Calculated properties

DFT-HSE06 run on InSbBr6 (space group C2) finished: calculated bandgap energy = 2.95 eV
DD-RSH-CAM with spin-orbit coupling run on Y3AlO6 (space group Cmc21) finished: calculated bandgap energy = 7.51 eV
DFT-HSE06 run on Ta2Te9 (space group P-1) finished: calculated bandgap energy = 0.83 eV
DFT-HSE06 run on Ca2LaTaO6 (space group Pc) finished: calculated bandgap energy = 5.76 eV
DFT-HSE06 run on wurtzite ZnSe (space group P63mc) finished: calculated bandgap energy = 2.52 eV [experiment: band gap = 2.8 eV (wurtzite, 300 K, direct)]
DD-r²SCANH with spin-orbit coupling run on MgBe2As2 (space group P-3m1) finished: calculated bandgap energy = 1.17 eV
DFT-r2SCAN run on huntite-type PrGa3(BO3)4 (remark: 4f levels left out) finished: calculated bandgap energy = 5.38 eV
DFT-HSE06 run on C2F6 (space group C2/m) finished: calculated bandgap energy = 10.85 eV